Calculated properties

compound	symmetry	case	functional	remark	result
LaScGe2O7	C2, #5	neutral O_i defect, 33-atom simulation cell	DFT-PBEsol	-	computed largest eigenvalue gap in the neighborhood of the Fermi level 3.242 eV; computed HOMO-LUMO gap 3.242 eV
W2TiMoS8	P3m1	Sb substituting for Mo, 1 in 4	rVV10	-	D(E) averaged from about 0.4 eV below to about 0.4 eV above E_F 0.240 states/eV per atom
HfCo4Ag	F-43m, #216	Rh_Co defect, site fraction 1/16	AM05	doubtful: it includes the strain energy of another functional's geometry	ΔE_sub -0.17 eV
La2Pd4Ge3Si	P-4m2, #115	neutral V_Ge defect (5-fold site), 30-atom host supercell, chemical potentials taken from the elemental phases	DFT-r2SCAN	-	defect formation enthalpy ΔH_f 2.43 eV